Calculated properties

1. AuScS2 in #166: r2SCAN lattice thermal conductivity in its best direction at 300 K by the Boltzmann equation in r2SCAN 9.56 W/(m K), share of the lattice thermal conductivity in r2SCAN at 300 K that is left in grains of 50 nm 55.1 %